{"formula": "gas-phase oxidative addition of HI to Co(CO)₂(NO) to form CoHI(CO)₂(NO)", "xc": "ωB97X-D3(BJ)", "remark": "spin-contaminated", "net charge on the Co atom in reactant 1 by Hirshfeld partitioning [e]": 0.10}